When Hf0.5Zr0.5O2:Y (Pca2₁, 6.25% cation-site substitution, 1.56% of O sites vacant for charge balance) ((001) film at +1% biaxial strain, one quasi-random Hf15Zr15Y2O63 cell) is calculated with DFT (LDA) (remark: not checked against measurements), the mean strain-clamped static permittivity, electronic plus ionic is 23.6, the clamped out-of-plane dielectric constant of the film (static) is 24.5, the tr(ε∞)/3 is 5.24, the long-axis (a) static dielectric constant, strain-clamped is 20.6, the κ along b (static, fixed strain) is 25.7 and the static relative permittivity εr along the polar c-axis at constant strain is 24.5.

When gaseous AsCl2(NEtMe) (name: dichloro(ethylmethylamino)arsine) is calculated with ωB97M-V//ωB97X-D3(BJ), the As(4p) character of the attached electron's orbital at the anion's equilibrium geometry is 70 %, the Cl(3p) character of the attached electron's orbital at the anion's equilibrium geometry is 15 %, the N(2p) character of the attached electron's orbital at the anion's equilibrium geometry is 10 % and the r.m.s. radius of the attached electron's orbital in the geometry-optimised anion is 1.9 angstrom.

We ran DFT (LDA) on Hf0.5Zr0.5O2:Sc (Pca2₁, 6.25% cation-site substitution, 1.56% of O sites vacant for charge balance) (clamped to the polar phase's (001) plane at -3% biaxial strain, in its own lowest orientation, one quasi-random Hf15Zr15Sc2O63 cell) (remark: not checked against measurements) and found that its shortest lattice parameter of the pseudocubic cell is 4.846 angstrom, its intermediate axis length of the pseudocubic unit cell is 5.031 angstrom and its largest pseudocubic lattice parameter is 5.252 angstrom.

When the band of the O-H stretch of hydrogen-bonded OH bonded to Si (9 modes per cell) on β-Si3N4(0001) with 6.0 OH and 6.0 NH per nm² (1.5 nm² cell) is calculated with DFT-PBEsol, the avg. bond length (stretching bonds) is 0.996 angstrom.

When W on B's site in cubic BAs in F-43m is calculated with DFT-r2SCAN, the shortest W–B bond length, q = +1 is 2.10 angstrom, the W dopant offset from the lattice site at q = +1 is 2.03 angstrom, the shortest W–B bond length, q = 0 is 2.11 angstrom, the W dopant offset from the lattice site at q = 0 is 2.02 angstrom, the shortest W–B bond length, q = -1 is 2.10 angstrom and the W dopant offset from the lattice site at q = -1 is 2.01 angstrom.

When the gas-phase dissociative electron attachment e⁻ + CFClBr2 → CFClBr + Br⁻ is calculated with PBE0-D3(BJ)//ωB97X-D3(BJ) (remark: not checked against measurements), the thermochemical onset at 0 K is -0.84 eV.

When an O atom (bonded to 1 Ga and 2 Zn; 2.76 Å from the defect) at an O vacancy holding one H (charge +1; as H on metal; the missing O was bonded to 1 In, 1 Ga and 1 Zn; nearest metals Zn at 1.8 Å, In at 2.2 Å, Ga at 2.7 Å, Zn at 3.3 Å and Zn at 3.7 Å) in non-crystalline In–Ga–Zn oxide with [In]:[Ga]:[Zn] = 1:3:2 is calculated with DFT-r2SCAN (remark: such values missed their lab check; a learned potential made the glass), the C_Q(¹⁷O) is 4.03 MHz and the quadrupole asymmetry parameter η is 0.87.

We ran DFT-PBEsol on Hf0.5Zr0.5O2:Ge (Pca2₁, Ge on 6.25% of cation sites) (clamped to the polar phase's (001) plane at -3% biaxial strain, in its own lowest orientation, one quasi-random Hf15Zr15Ge2O64 cell) (remark: not checked against measurements) and found that its shortest lattice parameter of the pseudocubic cell is 4.864 angstrom, its intermediate axis length of the pseudocubic unit cell is 5.109 angstrom and its largest pseudocubic lattice parameter is 5.313 angstrom.

We ran DLPNO-CCSD(T)/CBS//B3LYP-D4 plus ωB97M-V/SMD solvation on aqueous Si–F bond cleavage in Si(OH)2F-F by H2O with the assistance of HF (3 further explicit waters, etchant at 1 mol/L, associative path) (remark: this method missed its lab check; the change with temperature is unreliable) and found that its log10 of the per-bond transition state theory rate in s⁻¹ at 80 °C in 1 M etchant is 0.8.

We ran LC-ωPBE-D3(BJ)/SMD//B3LYP-D4 on the cleavage of the Si–N bond of Si(NH2)2-NH in cyclic Si(NH2)2NH(SiH2NH), a cluster model for silicon nitride, by aqueous HF2⁻ (3 further explicit waters, etchant at 1 mol/L, associative path) (remark: this method missed its lab check; ωB97M-V's Si-N barriers are far below those from measured etch rates) and found that its Gibbs free energy barrier at 25 °C (largest rise from the reactants or any preceding minimum) is 39.2 kJ mol⁻¹ and its log10 of the per-bond transition state theory rate in s⁻¹ at 25 °C in 1 M etchant is 5.9.

When an In atom (bonded to 5 O at 2.04 to 2.24 Å) in In2O3 in the amorphous phase (defect-free, quenched sample 1) is calculated with DFT-r2SCAN (remark: such values missed their lab check, which had only other elements; a learned potential made the glass), the QCC C_Q for In-115 is 304 MHz and the quadrupole asymmetry parameter η is 0.52.

When a SiC adsorbate on γ-phase TiAl(110) with Al termination is calculated with r2SCAN+rVV10//rev-vdW-DF2 (remark: the same calculation in rev-vdW-DF2 missed its lab check; the slab's lower magnetic state isn't used), the formation energy (gas-phase references: CH4, SiH4, H2) is 0.65 eV.